DFT results

According to r2SCAN+rVV10, a surface Cu atom (bonded to H and 9 Cu, and to Si of the adsorbate; 0.1 Å above the adsorbate-free surface's top heavy atom) beside reacted SiH3(OH) (split into H3OSi (on Cu) and H (on Cu)) on bare Cu(111) (coverage 1.14 per nm²) (remark: other products may be lower) has a Cu-H bond distance of 1.70 Å, a d_min(Cu–Cu) of 2.50 Å, a largest bond length d(Cu–Cu) of 2.59 Å and a Cu–Si bond length to the adsorbate of 2.38 Å.